Computed values

- Na3Sr3Zn3Bi2As (Imm2, no. 44): DFT-HSE06 (remark: doubtful: it includes the strain energy of another functional's geometry) alloy formation enthalpy from the F-43m parent compounds NaSrZnBi and NaSrZnAs -7.142 meV atom⁻¹